First-principles data

Crystal & System & Functional & Remark & Result \\
\hline
clean (100) surface of TiN & inhibitor layer of iodoethane (bound by EtI → C2H5* + I*), simulation cell cross-section 1.78 nm² & r²SCAN+rVV10 & this method missed its lab check on layers' densities and losses; its electronic state is in doubt & saturated surface coverage, with filling stopped when sites run out or the energy gain per further molecule is more than 0.6 eV below that of the first 1.7 molecules per nm² \\
hydroxylated monoclinic HfO2(-111), with 2.3 terminal OH and 2.3 bridging OH per nm² & tetrakis(dimethylamido)hafnium adsorbed on a full inhibitor layer of aniline (bound by aniline + OH* → C6H6N* + H2O; 4.6 per nm²), 1.31 nm² cell & rev-vdW-DF2//r²SCAN+rVV10 & not checked against measurements & energy of molecular adsorption, with negative values meaning bound -0.55 eV \\
methyl-terminated amorphous SiO2 with residual OH (2.8 Si-CH3 and 1.4 OH per nm²), a model of SiOCH & reaction O-[C3H9Si]* + Cu(hfac)2 → O-Cu(hfac)* + [C3H9Si]hfac (Cu(hfac)2 = bis(hexafluoroacetylacetonato)copper) at a full inhibitor layer of (dimethylamino)trimethylsilane (bound by SiMe3(NMe2) + H* → SiC3H9* + C2H7N; 0.7 per nm²), simulation cell cross-section 1.45 nm² & rev-vdW-DF2//r²SCAN+rVV10 & not checked against measurements; an unconfirmed saddle; crowded by its periodic images; one patch of a glass that a learned potential made; the slab may have a lower form & surface reaction barrier starting from the adsorbed state 1.97 eV \\
bare Ru(0001) & reaction Hf(NMe2)4 → C8H23HfN4* + H* (by C-H scission; Hf(NMe2)4 = tetrakis(dimethylamido)hafnium) at a full inhibitor layer of CF3C2H4SH (bound by CF3C2H4SH → C3H4SF3* + ½ H2; 5.7 per nm²), 1.57 nm² cell & optB88-vdW//r²SCAN+rVV10 & not checked against measurements; a surface atom is drawn up, over an unknown barrier; from a constrained structure, not a true saddle & saddle-point energy relative to the isolated reactants 4.79 eV; surface reaction barrier starting from the adsorbed state 5.51 eV; shift of the transition-state energy by the inhibitor, inhibited less uninhibited surface, each at its best site 7.51 eV \\